* Sn3TiO5 in #146: r2SCAN+rVV10 bulk modulus K 39 GPa
* BiPt2Hf2KSb2 in #156: r2SCAN V/N 27 Å³/atom
* Ag3CuZnBeSi2Se7S in P1: r2SCAN V/N 22 Å³/atom
* ScAlN2 in Pna21, temperature: 300: PET-MAD, anharmonic (SCPH), on a structure that the potential relaxed and DFT didn't σ^A (300 K, SCPH, MLIP, no zero-point motion) 0.16
* NbTa3Ti4Gd4Ca4O28 in #10: r2SCAN bulk modulus K 180 GPa
* InN in Pbca, temperature: 1600: PET-MAD thermal expansion anisotropy (α_max − α_min along the cell axes) from 300 K to 1600 K in MD with a universal potential 1.9 ppm/K
* magnesium methanide in #136: r2SCAN bulk modulus K 86 GPa [experiment: Mg2C (cubic, Fm-3m): bulk modulus = 87 GPa]
* AlGaO3 in #62: a fit to the RPA's screening (on r2SCAN's bands) range-separation parameter μ 1.46 Å⁻¹
* Ru2CoB in #62: r2SCAN modulus of rigidity 100 GPa, E 267 GPa
* Ga2Zn2O5 in #63: HSE06 magnetization M 0.0 μ_B/atom
* gallium orthoborate in #4, temperature: 300: Boltzmann equation in PET-MAD, on a structure that the potential relaxed and DFT didn't Tr(κ_L)/3 at 300 K (BTE, ML interatomic potential) 10.31 W/m·K, highest principal lattice thermal conductivity at 300 K from the Peierls–Boltzmann equation with a machine-learned force field 11.41 W/m·K, phonon thermal conductivity κ_ph in the direction where it is lowest, from the Boltzmann equation with an ML potential at 300 K 8.48 W/m·K, MLIP-based Boltzmann-transport lattice thermal conductivity anisotropy (highest/lowest direction) at 300 K 1.35, average isotopically pure lattice thermal conductivity at 300 K (BTE, machine-learning potential) 10.39 W/m·K, mean relative phonon linewidth at 300 K (BTE, machine-learning potential) 1.58 %
* Cu2GaAlSe4 in I-42m: a fit to the RPA's screening (on r2SCAN's bands) range-separation parameter μ 1.22 Å⁻¹
* Hf2Mg6N6ClF in #225: r2SCAN heat of formation -1.6 eV atom⁻¹
* kappa-gallia in #33: r2SCAN ε_∞ (r2SCAN) 3.88 [experiment: Ga2O3 (β, C2/m): electronic permittivity = 3.53]
* Cu3H2 in #167: r2SCAN modulus of rigidity 44 GPa, E 120 GPa
* SbAs9Cl26 in P1: G0W0 with the Bethe-Salpeter equation (from r2SCAN) calculated optical gap E_opt from G_0W_0 plus the Bethe-Salpeter equation 2.32 eV, G0W0-BSE energy of the first direct exciton 2.32 eV, calculated electron–hole binding energy counted in the optical gap E_opt 0.81 eV
* V3NbO8 in #8, temperature: 300: HSE06 (remark: without scattering by spins) lattice thermal conductivity along the most conductive direction at 300 K from the Boltzmann transport equation with HSE06 9.52 W/m·K, mean phonon thermal conductivity κ_ph at 300 K for isotopically pure material (Boltzmann transport, HSE06) 6.81 W/m·K, BTE-calculated a-axis lattice thermal conductivity κ_L at T = 300 K at the HSE06 level 5.03 W/m·K, phononic thermal conductivity κ_ph parallel to the crystallographic b axis at 300 K from the BTE at the HSE06 level 9.52 W/m·K, lattice thermal conductivity along the c axis at 300 K (BTE, HSE06) 5.73 W/m·K
* Th2NaSi6N11 in #100: r2SCAN V/N 12 Å³/atom
* Ta2W2B in Cmcm, (010) surface: r2SCAN vacuum work function 5.2 eV
* Y5GeTe4 in I4/m: r2SCAN+rVV10 bulk modulus K 67 GPa
* (01-12) HfHgF6 surface in #148: r2SCAN IP 9.6 eV
* V2Li2SeS3 in #26: r2SCAN+rVV10 with independent particles and HSE06's gap, at long wavelengths zero-frequency birefringence at the independent-particle level 0.980, zero-frequency IPA refractive index n(0) 3.39
* Be4SiAs2Se3 in #119, temperature: 300: r2SCAN lattice contribution to the thermal conductivity at 300 K, maximized over direction (Boltzmann equation, r2SCAN functional) 86.70 W/m·K, isotropic average of the lattice thermal conductivity tensor at 300 K without isotopic disorder (phonon Boltzmann equation, r2SCAN meta-GGA) 115.27 W/m·K, four-phonon contribution to the total scattering rate of heat-carrying phonons at 300 K (BTE, r2SCAN) 8.2 %, mean free path above which phonons carry half of the heat at 300 K (Boltzmann transport, r²SCAN) 139.2 nm, lattice thermal conductivity along the a axis at 300 K from the Boltzmann transport equation with r2SCAN 86.70 W/m·K, component of the lattice thermal conductivity tensor along b at 300 K (DFT-r2SCAN, BTE) 86.70 W/m·K
* PtNi4Ta2 in #12: r2SCAN heat of formation -0.4 eV atom⁻¹